| Formula | Space group | Case | Method | Result |
|---|---|---|---|---|
| CsKZnSn | Amm2, orthorhombic | Rb substituting for K, 1 in 8 | r2SCAN | substitution energy -0.1 eV |
| PdNi4S8 | F-43m, cubic | - | PET-OMat-S (machine-learned potential) | formation energy -0.3 eV/atom |